With r²SCAN, we obtain for a Zn atom (bonded to 4 O at 1.93 to 2.02 Å) in low-density non-crystalline InGaZnO4 (mass density 5.53 g/cm³) (undefected host, quenched structure no. 6) (remark: such values missed their lab check; a learned potential made the glass) a quadrupole coupling C_Q of ⁶⁷Zn of -26.3 MHz and a field-gradient asymmetry η of 0.80.